Simulation summary

## C2H2N4O12 (space group P21/c)
r2SCAN+rVV10 shifted to the HSE06 gap results
onset of direct absorption at 1 per μm: 5.96 eV
calculated onset above band gap: 0.07 eV
onset of direct absorption at 10 per μm: 6.10 eV
direct absorption at 589 nm: 0.00 per μm
efficiency of an ideal solar cell 0.5 μm thick by direct absorption: 0.0 %

## Sr3Pr2UP6 (space group C2/m, monoclinic)
r2SCAN+rVV10 results
mean Bader charge (Sr): 1.43 e
mean Bader charge (Pr): 1.74 e
mean Bader charge (U): 1.85 e
mean Bader charge (P): -1.60 e

## Ba4Sn9Bi3 (space group P63/mmc)
r²SCAN results
calculated band gap with spin-orbit coupling: 0.00 eV

## MgAu2F8 (space group I-4, tetragonal)
r²SCAN results
mean Bader basin volume (Mg): 5.1 Å³
mean Bader basin volume (Au): 18.3 Å³
mean Bader basin volume (F): 13.6 Å³